First-principles data

## RhPt9In2 in P4/mmm
r²SCAN results
principal EFG component Vzz at the Rh site: 0.64 ×10²¹ V/m²
η of the EFG at Rh: 0.00
principal EFG component Vzz at the In site: -0.20 ×10²¹ V/m²
η of the EFG at In: 0.00
modulus of the indium nuclear quadrupole coupling e²Qq/h: 3.66 MHz
max. NQR freq. (In): 0.610 MHz

## PdC10N2H8Cl4 in No. 2
r2SCAN+rVV10 results
principal EFG component Vzz at the N site: -4.29 ×10²¹ V/m²
η of the EFG at N: 0.03
modulus of the nitrogen nuclear quadrupole coupling e²Qq/h: 2.12 MHz
max. NQR freq. (N): 1.61 MHz

## TiPdIn2 in No. 123
r²SCAN results
principal EFG component Vzz at the Ti site: 3.77 ×10²¹ V/m²
η of the EFG at Ti: 0.00
modulus of the titanium nuclear quadrupole coupling e²Qq/h: 22.5 MHz
max. NQR freq. (Ti): 4.82 MHz
principal EFG component Vzz at the Pd site: 3.22 ×10²¹ V/m²
η of the EFG at Pd: 0.00

## YMg2Cr3S8 in No. 166
r²SCAN results
principal EFG component Vzz at the Y site: -4.32 ×10²¹ V/m²
η of the EFG at Y: 0.00
principal EFG component Vzz at the Mg site: -0.24 ×10²¹ V/m²
η of the EFG at Mg: 0.00
modulus of the magnesium nuclear quadrupole coupling e²Qq/h: 1.14 MHz
max. NQR freq. (Mg): 0.342 MHz